V$_2$Al (I4/mmm) by DFT-HSE06 => Debye characteristic temperature from elastic data 623.8 K